DFT results

r2SCAN with spin–orbit coupling + Boltzmann transport with a constant mean free path predicts that cubic TiRh3 (Pm-3m, cubic) (r2SCAN-relaxed structure) (remark: the same calculation in r2SCAN missed its lab check) has an ordinary low-field Hall coefficient RH at 295 K (negative for electrons) of 1.40 ×10⁻¹⁰ m³/C.